Simulation summary

According to revPBE, a Ge₂Sb₂Te₅(010) slab (No. 8) (12.0 Å film) (remark: doubtful: it includes the strain energy of another functional's geometry) has a surface energy per unit area of 0.08 J/m^2.
At the r2SCAN meta-GGA level, an Al₂Ga₂InSb₅(112̄0) slab (No. 160) (6.7 Å film) (remark: doubtful: it includes the strain energy of another functional's geometry) shows a surface energy per unit area of 0.57 J/m^2.
According to GGA-PBE, a CsCl-type RuSi(110) slab (6.1 Å film) (remark: doubtful: it includes the strain energy of another functional's geometry) has a surface energy per unit area of 1.60 J/m^2.
At the GGA-PBEsol level, a delta-AuSn(112̄0) slab (4.3 Å film) shows a surface energy per unit area of 0.68 J/m^2.
According to MACE-MPA-0 (machine-learned potential), an O₄SiTi(100) slab (No. 31) (5.6 Å film) (remark: doubtful: a label or description may not fit the structure that was computed) has a surface energy per unit area of 0.58 J/m^2.
According to GGA-PBEsol, a FeMnSSe(112̄0) slab (No. 160) (5.2 Å film) has a surface energy per unit area of 0.81 J/m^2.
According to GGA-PBEsol, a (110) slab of coloradoite (HgTe) (9.2 Å film) has a surface energy per unit area of 0.17 J/m^2.
At the PET-OMAD-S (machine-learned potential) level, a NiAs-type PtSb(101̄0) slab (No. 194) (7.3 Å film) shows a surface energy per unit area of 0.67 J/m^2.
According to revPBE, the (010) surface of SnGeS2 (Cm) (5.9 Å film) (remark: doubtful: it includes the strain energy of another functional's geometry) has a surface energy per unit area of 0.18 J/m^2.
At the PET-OMAD-S (machine-learned potential) level, a S₂Sc₂Se(100) slab (No. 119) (5.7 Å film) shows a surface energy per unit area of 0.57 J/m^2.
According to GGA-PBEsol, an AsCV₂(112̄0) slab (No. 194) (4.6 Å film) has a surface energy per unit area of 2.54 J/m^2.
According to r2SCAN meta-GGA, an Al₂N₅Sc₃(110) slab (No. 12) (11.6 Å film) (remark: doubtful: it includes the strain energy of another functional's geometry) has a surface energy per unit area of 2.87 J/m^2.
According to PET-OMAD-S (machine-learned potential), the (11-20) surface of ZnSnN2 (P-6m2) (5.5 Å film) has a surface energy per unit area of 1.09 J/m^2.
According to GGA-PBEsol, a Mo₃W(010) slab (No. 65) (4.4 Å film) has a surface energy per unit area of 3.08 J/m^2.
At the GGA-PBEsol level, the (111) surface of Cu2O (Pn-3m) (12.4 Å film) (remark: doubtful: it includes the strain energy of another functional's geometry) shows a surface energy per unit area of 0.96 J/m^2.
At the GGA-PBEsol level, a Mo₂N₂SbTa(110) slab (No. 99) (8.7 Å film) shows a surface energy per unit area of 1.29 J/m^2.
According to GGA-PBE, the (001) surface of B20 NiSi (P213) (4.5 Å film) (remark: doubtful: it includes the strain energy of another functional's geometry) has a surface energy per unit area of 0.90 J/m^2.
According to GGA-PBE, a B2 AlIr(110) slab (No. 221) (6.3 Å film) (remark: doubtful: it includes the strain energy of another functional's geometry) has a surface energy per unit area of 1.93 J/m^2.
At the WC level, a hcp Cu(0001) slab (22.7 Å film) (remark: doubtful: it includes the strain energy of another functional's geometry) shows a surface energy per unit area of 1.59 J/m^2. When Cu (Fm-3m) is measured, the mean surface energy is 1.65 J/m² (solid-vapour).
At the GGA-PBE level, an AgInSe₂(100) slab (No. 129) (7.8 Å film) (remark: doubtful: it includes the strain energy of another functional's geometry) shows a surface energy per unit area of 0.31 J/m^2.
According to GGA-PBE, a CrB-type GeY(001) slab (11.9 Å film) has a surface energy per unit area of 1.05 J/m^2.
At the PET-MAD-S 1.6+D3(BJ) (machine-learned potential) level, a CsF₆RbSn(112̄0) slab (No. 156) (12.4 Å film) shows a surface energy per unit area of 0.43 J/m^2.
At the GGA-PBEsol level, a CsKS(110) slab (No. 216) (13.7 Å film) shows a surface energy per unit area of 0.20 J/m^2.
At the EAM (force field) level, an Al₃Cu(010) slab (No. 12) (9.8 Å film) shows a surface energy per unit area of 1.27 J/m^2.
According to PET-OMAD-S (machine-learned potential), a Mg₂S₅Zn₃(112̄0) slab (No. 160) (5.8 Å film) has a surface energy per unit area of 0.54 J/m^2.
According to MACE-MPA-0 (machine-learned potential), a CdO₂Zn(110) slab (No. 123) (4.5 Å film) has a surface energy per unit area of 0.41 J/m^2.
At the PET-MAD-S 1.6 (machine-learned potential) level, an Ag₂GaLi(110) slab (No. 225) (8.8 Å film) shows a surface energy per unit area of 0.82 J/m^2.
At the GGA-PBEsol level, a Hg₂SeTe(112̄0) slab (No. 156) (8.9 Å film) shows a surface energy per unit area of 0.12 J/m^2.
According to PET-MAD-S 1.6 (machine-learned potential), the (100) surface of RbLiS (P4/nmm) (6.5 Å film) has a surface energy per unit area of 0.44 J/m^2.
At the r2SCAN meta-GGA level, the (100) surface of TaNb4Ru5 (C2/m) (6.6 Å film) shows a surface energy per unit area of 2.59 J/m^2.
At the GGA-PBEsol level, a NbSi₆Ta₂(001) slab (No. 21) (13.1 Å film) shows a surface energy per unit area of 2.65 J/m^2.
According to MACE-MPA-0 (machine-learned potential), a Co₂Fe₂NiPt(010) slab (No. 38) (3.6 Å film) has a surface energy per unit area of 2.10 J/m^2.